Computed values

[optB88-vdW//rev-vdW-DF2] the reaction CH3CH* → CH2CH* + H* on Al/Co-terminated CoAl(110) (remark: the same calculation in rev-vdW-DF2 missed its lab check): E_a from the adsorbed reactant = 0.36 eV
[optB88-vdW//rev-vdW-DF2] reaction MoH2Cp2* → MoHCp2* + H* on Mo/N-terminated β-Mo2N(001) (remark: the same calculation in rev-vdW-DF2 missed its lab check; it probably has a faster way to split): E_a from the adsorbed reactant = 0.46 eV, transition-state energy relative to the gas-phase reactant = -3.35 eV
[r²SCAN+rVV10//rev-vdW-DF2] SiHCl* → SiCl* + H* on Mo(110) (remark: the same calculation in rev-vdW-DF2 missed its lab check): E_a from the adsorbed reactant = 0.15 eV
[RPBE//rev-vdW-DF2] dissociation of adsorbed Mo(CH3NCH2) into adsorbed Mo and adsorbed CH3NCH2 on the Si-terminated Mo3Si(110) surface: E_a from the adsorbed reactant = 1.16 eV
[rev-vdW-DF2] dissociation of adsorbed IrF6 into adsorbed IrF5 and F on F-precovered Ir(111) (9.7 F atoms per nm²), in-plane cell area 1.03 nm² (remark: this method missed its lab check on clean surfaces' barriers): E_a from the adsorbed reactant = 0.51 eV, transition-state energy relative to the gas-phase reactant = -1.71 eV, change in apparent activation energy relative to the clean surface, both measured from the gas phase = 0.46 eV
[r²SCAN+rVV10//rev-vdW-DF2] SiHF3(a) → SiF3(a) + H(a) on the Si-terminated (111) face of NiSi2 (remark: the same calculation in rev-vdW-DF2 missed its lab check): E_a from the adsorbed reactant = 0.69 eV, transition-state energy relative to the gas-phase reactant = 0.46 eV
[rev-vdW-DF2] the reaction ring-C6* → chain-C6* on Ru(10-15), chain-C6: a chain of bare carbon atoms, ring-C6: a ring of bare carbon atoms (remark: this method missed its lab check): E_a from the adsorbed reactant = 0.40 eV
[RPBE//rev-vdW-DF2] bond-breaking step that turns adsorbed SiH2F into adsorbed SiH2 plus fluorine adatom on Co/Si-terminated CoSi(100): E_a from the adsorbed reactant = 0.57 eV